Simulation summary

Compound  Case  Functional  Remark  Result
unpassivated Si(111)-2×2 surface with silicon adatoms  reaction SnH4(g) → SnH3* + H* (dissociative adsorption; SnH3 goes to the Si adatom and H to the Si rest atom) at an adatom and the nearest rest atom (bare Si and bare Si), 1.54 nm² slab cell  transition-state theory on HSE06-D3(BJ)//r²SCAN+rVV10  r2SCAN+rVV10 missed its lab check on barriers; a barrierless path may exist; a lower path may exist  base-10 logarithm of the per-site rate (s⁻¹, per free site) of barrier crossing from the gas at 1 Torr and 400 °C 4.5; base-10 logarithm of the per-site rate (s⁻¹, per free site) of barrier crossing from the gas at 1 Torr and 600 °C 4.0; base-10 logarithm of the per-site rate (s⁻¹, per free site) of barrier crossing from the gas at 1 Torr and 800 °C 3.8; base-10 logarithm of the per-site rate (s⁻¹, per free site) of barrier crossing from the gas at 1 Torr and 1000 °C 3.7; log10 of the rate constant in s⁻¹ from the adsorbed state at 400 °C 10.8; log10 of the rate constant in s⁻¹ from the adsorbed state at 600 °C 10.9
hydroxylated α-cristobalite SiO2(101) with 4.9 single silanols per nm²  reaction O-HfCl3* + HCOOH → O-HfCl2(O2CH)* + HCl (co-reactant's ligand exchange; following O-H* + HfCl4 → O-HfCl3* + HCl; the grafted Hf is bonded to one O and one OH of the surface), 1.63 nm² slab cell  transition-state theory on r²SCAN+rVV10  this method missed its lab check on barriers; the products lie above the transition state; the saddle may be that of another motion  base-10 logarithm of the per-site rate (s⁻¹, per free site) of barrier crossing from the gas at 1 Torr and 200 °C 3.1; base-10 logarithm of the per-site rate (s⁻¹, per free site) of barrier crossing from the gas at 1 Torr and 300 °C 2.8; base-10 logarithm of the per-site rate (s⁻¹, per free site) of barrier crossing from the gas at 1 Torr and 400 °C 2.6; log10 of the rate constant in s⁻¹ from the adsorbed state at 100 °C 1.6; log10 of the rate constant in s⁻¹ from the adsorbed state at 200 °C 4.0; log10 of the rate constant in s⁻¹ from the adsorbed state at 300 °C 5.6